Calculated properties

With PBE, we obtain for AgZr2 [I4/mmm] a minimum optical phonon frequency ω_min at the Γ point (imaginary modes negative) of 112.5 cm⁻¹. Calculations on SiGe [P-3m1] with GFN1-xTB (tight binding) yield a minimum optical phonon frequency ω_min at the Γ point (imaginary modes negative) of 67.40 cm⁻¹. With MACE-MPA-0 (machine-learned potential), we obtain for BiInGa₂O₆ [P3̄m1] a minimum optical phonon frequency ω_min at the Γ point (imaginary modes negative) of 62.67 cm⁻¹. Calculations on Zn₂HfSnO₆ [R3] with PBE yield a minimum optical phonon frequency ω_min at the Γ point (imaginary modes negative) of 40.65 cm⁻¹. Calculations on CdZnTe2 [P-4m2] (+1.6% uniaxial strain along [001]) with PBE yield a minimum optical phonon frequency ω_min at the Γ point (imaginary modes negative) of 46.95 cm⁻¹. Calculations on W2MoSi6 [C222] (+3% biaxial strain in the (001) plane, other dimensions held) with PET-OMAD-S (machine-learned potential) yield a minimum optical phonon frequency ω_min at the Γ point (imaginary modes negative) of 132.8 cm⁻¹. With PBEsol, we obtain for ZrSiO₄ [F4̄3m] a minimum optical phonon frequency ω_min at the Γ point (imaginary modes negative) of 48.68 cm⁻¹, a mean high-frequency relative permittivity of 2.317, a zero-frequency electronic refractive index (directional average) of 1.522 and a double refraction (ne − no) of 0.000. Experimentally, ZrSiO4 (phase not stated) has an electronic permittivity of 3.8 (refractive index squared). Experimentally, ZrSiO4 (zircon, I41/amd) has a refractive index of 1.94 (at 589 nm, mean over optical directions) and a size of the birefringence of 0.055 (at 589 nm). Calculations on Ca2TiNbO6 [P4/mmm] with PBEsol yield a minimum optical phonon frequency ω_min at the Γ point (imaginary modes negative) of -29.15 cm⁻¹. With Stillinger-Weber (force field), we obtain for Cd₃Zn₃S₅Se [Cm] a minimum optical phonon frequency ω_min at the Γ point (imaginary modes negative) of 75.38 cm⁻¹. With PBEsol, we obtain for K₂VNbO₆ [Fm3̄m] a minimum optical phonon frequency ω_min at the Γ point (imaginary modes negative) of -353.6 cm⁻¹ and a double refraction (ne − no) of 0.000. With PET-OMat-S (machine-learned potential), we obtain for ZrSi₃C₂Ge₂ [P3m1] a minimum optical phonon frequency ω_min at the Γ point (imaginary modes negative) of 57.80 cm⁻¹. Calculations on 4H-ZnS [P6₃mc] ((0001) biaxial strain, ε = -1.5%) with PET-OMat-S (machine-learned potential) yield a minimum optical phonon frequency ω_min at the Γ point (imaginary modes negative) of 55.91 cm⁻¹. Calculations on Al₄AsPTe₃ [P6̄m2] with MACE-MPA-0 (machine-learned potential) yield a minimum optical phonon frequency ω_min at the Γ point (imaginary modes negative) of -130.9 cm⁻¹. With PBE, we obtain for Zr₃W₃Al₂C₄ [P3̄m1] a minimum optical phonon frequency ω_min at the Γ point (imaginary modes negative) of 51.78 cm⁻¹. Calculations on CoPt₂Ni [R3̄m] with PET-OMat-S (machine-learned potential) yield a minimum optical phonon frequency ω_min at the Γ point (imaginary modes negative) of 56.12 cm⁻¹. With LDA, we obtain for CdSnSeTe [Pmm2] (fixed CdZnSeTe cell) a minimum optical phonon frequency ω_min at the Γ point (imaginary modes negative) of -76.50 cm⁻¹. Calculations on LiAlS₂ [P3m1] with SevenNet-l3i5 (machine-learned potential) yield a minimum optical phonon frequency ω_min at the Γ point (imaginary modes negative) of 27.70 cm⁻¹. With PET-OMat-S (machine-learned potential), we obtain for ordered Ge₀.₂₅Si₀.₇₅ [R3m] ((0001) biaxial strain, ε = -1.5%) a minimum optical phonon frequency ω_min at the Γ point (imaginary modes negative) of 93.91 cm⁻¹. With r2SCAN, we obtain for cinnabar-type HgTe a minimum optical phonon frequency ω_min at the Γ point (imaginary modes negative) of 19.59 cm⁻¹. With PBE+D3(BJ), we obtain for InSbSe₂Te [R3m] a minimum optical phonon frequency ω_min at the Γ point (imaginary modes negative) of 47.78 cm⁻¹. Calculations on Ag₃CuNi₂Sn₂ [P4̄m2] with SevenNet-l3i5 (machine-learned potential) (remark: doubtful: it relaxed to a cell whose proportions differ from the given one's by over 8%) yield a minimum optical phonon frequency ω_min at the Γ point (imaginary modes negative) of 73.62 cm⁻¹. Calculations on Sr₂ZnN₂ [I4/mmm] ((001) in-plane biaxial strain of +2%, no out-of-plane cell relaxation) with PBEsol yield a minimum optical phonon frequency ω_min at the Γ point (imaginary modes negative) of 109.6 cm⁻¹. With LDA, we obtain for NbTa [P4/mmm] a minimum optical phonon frequency ω_min at the Γ point (imaginary modes negative) of 118.0 cm⁻¹. Calculations on β-CuCl (uniaxially strained by +0.8% along [11̄00]) with PET-OMAD-S+D3(BJ) (machine-learned potential) yield a minimum optical phonon frequency ω_min at the Γ point (imaginary modes negative) of 18.66 cm⁻¹.